{"formula": "wurtzite-stannite CdCu2SiS4", "case": "using the r²SCAN-relaxed structure", "xc": "G0W0 from r²SCAN", "computed smallest direct band-gap energy Eg,dir [eV]": 2.35, "measured": "band gap = 2.45 eV (orthorhombic)"}
{"formula": "RbOsV2O8", "sg": "P-1", "xc": "DFT-r2SCAN", "distance to the convex hull [meV per atom]": 4, "E_coh per atom [eV atom⁻¹]": 5.53, "density ρ [g/cm3]": 4.20, "formation enthalpy with spin-orbit coupling [eV atom⁻¹]": -2.121}
{"formula": "Ba5Sb2OSe", "sg": "P4/mmm", "xc": "HSE06 + SOC", "Seebeck coefficient Sa of the undoped material at 600 K [uV/K]": 26, "Seebeck coefficient Sa of the undoped material at 900 K [uV/K]": -4, "Seebeck tensor component Scc at 600 K without doping [uV/K]": -704, "Seebeck tensor component Scc at 900 K without doping [uV/K]": -458}
{"formula": "IrPrGe", "sg": "Pnma", "case": "Mössbauer hyperfine parameters of 193Ir", "xc": "DFT-r2SCAN", "Ir isomer shift relative to Ir metal [mm/s]": -0.04, "Ir quadrupole splitting [mm/s]": -2.19, "electric field gradient Vzz at Ir [×10²¹ V/m²]": -13.2, "Ir-site field-gradient asymmetry parameter": 0.70}
{"formula": "Ir2Ni8Ge", "sg": "C2/m", "xc": "DFT-r2SCAN", "electric field gradient Vzz at Ir [×10²¹ V/m²]": 2.97, "Ir-site field-gradient asymmetry parameter": 0.79, "unsigned quadrupole coupling constant (QCC) of Ir [MHz]": 58.6, "maximum iridium nuclear quadrupole resonance (NQR) frequency [MHz]": 32.2}
{"formula": "SnMnMo2N", "sg": "P4/mmm", "xc": "r²SCAN + SOC", "orbital magnetic moment of molybdenum with spins along c [μ_B]": 0.005, "orbital magnetic moment of manganese with spins along c [μ_B]": 0.029, "orbital magnetic moment of tin with spins along c [μ_B]": 0.001, "orbital contribution to the Mo magnetic moment with spins oriented along the a axis [μ_B]": 0.017, "orbital contribution to the Sn magnetic moment with spins oriented along the a axis [μ_B]": 0.002}
{"formula": "Rb2PbMnCl6", "sg": "Fm-3m", "xc": "r²SCAN + SOC", "Mn orbital moment for magnetization along [1 1 −1] [μ_B]": 0.007, "Mn orbital moment for magnetization along [1 −1 0] [μ_B]": 0.007}
{"formula": "Tl4O3", "sg": "P2_1/m", "case": "hole transport", "xc": "r²SCAN + SOC", "remark": "The undoped crystal's own electrons and holes change the coefficient by 10 μV/K or more up to 10¹⁸ per cm³ at 900 K, and the second set's often at heavier doping and lower temperature too. Those values hang on the gap, and on giving electrons and holes the same relaxation time. r2SCAN usually makes a gap too narrow. HSE06 gives these bands a gap of 1.19 eV", "max. power factor/τ (T = 900 K) [×10¹⁰ W/(m K² s)]": 35}
{"formula": "MnAg3Br2Cl6", "sg": "P-1", "xc": "r²SCAN+U+rVV10", "formation enthalpy [eV atom⁻¹]": -0.7}
{"formula": "BaAl2Si2", "sg": "Pnma", "case": "electrons", "xc": "HSE06 + SOC", "S (300 K, doping 1e+18 cm⁻³) [uV/K]": 7, "S (300 K, doping 1e+19 cm⁻³) [uV/K]": 3}
{"formula": "MnBaS2", "sg": "P4/nmm", "xc": "r²SCAN + SOC", "Mn orbital moment for magnetization along [110] [μ_B]": 0.007, "Mn orbital moment for magnetization along [1 −1 0] [μ_B]": 0.007}
{"formula": "rutile SnO2", "case": "Ni_Sn", "xc": "r²SCAN with HSE06 band edges", "E_CBM - E(-1/-2) [eV]": 0.26}
{"formula": "Ca3Pt2Au", "sg": "Cmmm", "case": "197Au Mössbauer spectrum", "xc": "DFT-r2SCAN", "Au quadrupole splitting [mm/s]": -0.16, "electric field gradient Vzz at Au [×10²¹ V/m²]": -1.47, "Au-site field-gradient asymmetry parameter": 0.40}
{"formula": "Ir3ErB2", "sg": "P6/mmm", "xc": "DFT-r2SCAN", "electric field gradient Vzz at Ir [×10²¹ V/m²]": 17.3, "Ir-site field-gradient asymmetry parameter": 0.49, "unsigned quadrupole coupling constant (QCC) of Ir [MHz]": 341, "maximum iridium nuclear quadrupole resonance (NQR) frequency [MHz]": 178, "electric field gradient Vzz at B [×10²¹ V/m²]": -0.34}
{"formula": "Ru5V2SiB2", "sg": "P4/mbm", "xc": "r²SCAN + SOC", "magneto-crystalline anisotropy energy density K_MCA [MJ/m³]": -0.030, "E_MCA [meV per magnetic atom]": -0.011}
{"formula": "Au(100) (Fm-3m) on a MoN(10-10) (P6_3mc) substrate", "xc": "r²SCAN+rVV10", "remark": "the work of separation and contact potential missed their lab checks", "work function difference (Au minus MoN) [eV]": 0.32}
{"formula": "NiTaP2", "sg": "Pnma", "case": "hole transport", "xc": "r²SCAN + SOC", "remark": "The undoped crystal's own electrons and holes change the coefficient by 10 μV/K or more up to 10²¹ per cm³ at 300 K, up to 10²¹ at 600 K and up to 10²¹ at 900 K, and the second set's often at heavier doping and lower temperature too. Those values hang on the overlap, and on giving electrons and holes the same relaxation time. r2SCAN can close a real gap", "max. power factor/τ (T = 300 K) [×10¹⁰ W/(m K² s)]": 1.3, "max. power factor/τ (T = 600 K) [×10¹⁰ W/(m K² s)]": 0.98, "max. power factor/τ (T = 900 K) [×10¹⁰ W/(m K² s)]": 0.76}
{"formula": "TaON", "sg": "C2/m", "case": "O on N's site, site 4i at 0.05 0 0.86, in the growth that favours it most", "xc": "r²SCAN with HSE06 band edges", "remark": "further charges may be stable", "E_f(q = 0, EF = E_VBM) [eV]": 0.65}
{"formula": "Ga2AgAsSe2", "sg": "I-4m2", "xc": "GW (G0W0 from r²SCAN)", "computed smallest direct band-gap energy Eg,dir [eV]": 0.99, "computed band gap with SOC [eV]": 0.92, "computed minimum direct band gap with spin-orbit coupling [eV]": 0.92}
{"formula": "Zn8Au2Ag", "sg": "Immm", "case": "Mössbauer hyperfine parameters of 197Au", "xc": "DFT-r2SCAN", "Au quadrupole splitting [mm/s]": 0.62, "electric field gradient Vzz at Au [×10²¹ V/m²]": 5.77, "Au-site field-gradient asymmetry parameter": 0.23}
{"formula": "Fe2Co2Li3O8", "sg": "P-1", "xc": "r²SCAN+U", "me* at 19° from the (010) plane normal [m0]": 9.0, "effective mass mn* for electrons 3° away from [10−1] [m0]": 19}
{"formula": "GaNi9Y2", "sg": "Cmmm", "xc": "r²SCAN + SOC", "orbital magnetic moment of yttrium with spins along the b axis [μ_B]": -0.003, "orbital magnetic moment of yttrium with spins along c [μ_B]": -0.002}
{"formula": "NaHSO4", "sg": "P21/c", "case": "neutral S vacancy, S-rich", "xc": "DFT-r2SCAN", "E_form [eV]": 8.2}
{"formula": "Be22Tc", "sg": "Fd-3m", "xc": "DFT-r2SCAN", "ħω of the lowest plasmon [eV]": 19.78}
{"formula": "Ba5NbN4F2", "sg": "Amm2", "xc": "DFT-r2SCAN", "conduction-band effective mass [m0]": 1.00}
{"formula": "In2AuSe4", "sg": "I-4", "xc": "r²SCAN+rVV10", "electric field gradient Vzz at Au [×10²¹ V/m²]": -1.53, "Au-site field-gradient asymmetry parameter": 0.00, "unsigned quadrupole coupling constant (QCC) of Au [MHz]": 20.2, "maximum gold nuclear quadrupole resonance (NQR) frequency [MHz]": 10.1}
{"formula": "PbBi2Te4/In2Se3-oct van der Waals heterostructure", "xc": "HSE06 with a spin-orbit shift", "computed bandgap of In2Se3-oct [eV]": 1.504, "computed bandgap of PbBi2Te4 [eV]": 0.449}
{"formula": "rutile TiO2", "sg": "P4_2/mnm", "case": "Nb_Ti, in the growth limit that most favours this defect", "xc": "r²SCAN with HSE06 band edges", "remark": "further charges may be stable", "E_f(q = +1, EF = E_VBM) [eV]": -2.88, "E_f(q = 0, EF = E_VBM) [eV]": 0.36}
{"formula": "orthorhombic TiY2O5", "case": "Nb_Ti, in the growth limit that most favours this defect", "xc": "r²SCAN with HSE06 band edges", "formation energy (EF = Eg/2) [eV]": -0.80}
{"formula": "AuIrBa2Ge", "sg": "P4/nmm", "xc": "DFT-r2SCAN", "electric field gradient Vzz at Ir [×10²¹ V/m²]": -0.32, "Ir-site field-gradient asymmetry parameter": 0.00, "unsigned quadrupole coupling constant (QCC) of Ir [MHz]": 6.24, "maximum iridium nuclear quadrupole resonance (NQR) frequency [MHz]": 3.12, "electric field gradient Vzz at Au [×10²¹ V/m²]": -24.5, "Au-site field-gradient asymmetry parameter": 0.00}
{"formula": "BaSi4O9", "sg": "P321", "case": "O_i", "xc": "r²SCAN with HSE06 band edges", "E_CBM - E(-1/-2) [eV]": 1.89}
{"formula": "RbZnH2Se2O6Cl", "sg": "P2/c", "case": "300 K", "xc": "DFT-r2SCAN", "lattice thermal conductivity κL of an individual 100 nm crystallite along the b axis [W/m-K]": 0.54}